Simulation summary

Compound & Space group & Case & Theory & Result \\
\hline
NbN & P-6m2 & Y on Nb's site & r²SCAN & Bader charge on Y 1.66 e; atomic magnetic moment of yttrium 0.13 Bohr magnetons; trace of the relaxation volume tensor 5.6 Å^3; d$_{min}$(Y-N) 2.33 angstrom; d$_{min}$(Y-Nb) 2.89 angstrom \\
OsAl & Pm-3m & Y on Os's site & r²SCAN & Bader charge on Y 1.35 e; atomic magnetic moment of yttrium 0 Bohr magnetons; trace of the relaxation volume tensor 13.4 Å^3; d$_{min}$(Y-Al) 2.80 angstrom; d$_{min}$(Y-Os) 2.96 angstrom \\
TiB$_{2}$ & P6/mmm & Y dopant on a Ti site & r²SCAN & Bader charge on Y 1.50 e; atomic magnetic moment of yttrium 0 Bohr magnetons; trace of the relaxation volume tensor 10.0 Å^3; d$_{min}$(Y-B) 2.45 angstrom; d$_{min}$(Y-Ti) 3.04 angstrom \\
ScAl & Pm-3m & Y dopant on an Al site & r²SCAN & Bader charge on Y 0.90 e; atomic magnetic moment of yttrium 0.68 Bohr magnetons; trace of the relaxation volume tensor 22.5 Å^3; d$_{min}$(Y-Sc) 3.02 angstrom; d$_{min}$(Y-Al) 3.26 angstrom \\
MoN & Pnma & Y dopant on a Mo site & r²SCAN & Bader charge on Y 1.80 e; atomic magnetic moment of yttrium 0 Bohr magnetons; trace of the relaxation volume tensor 7.0 Å^3; d$_{min}$(Y-N) 2.25 angstrom; d$_{min}$(Y-Mo) 2.82 angstrom \\
Pd$_{2}$Si & P-62m & Y dopant on a Pd site, most stable of the symmetry-inequivalent sites & r²SCAN & Bader charge on Y 1.74 e; atomic magnetic moment of yttrium 0 Bohr magnetons; trace of the relaxation volume tensor 11.8 Å^3; d$_{min}$(Y-Pd) 2.81 angstrom; d$_{min}$(Y-Si) 2.92 angstrom \\
α-SnO & P4/nmm & Y–Na defect pair (Y$_{Sn}$–Na$_{Sn}$), charge 0, atom: Y with 4 O at 2.16 to 2.24 Å, part of the defect & r²SCAN & net Bader charge on Y in the ground state 2.12 e \\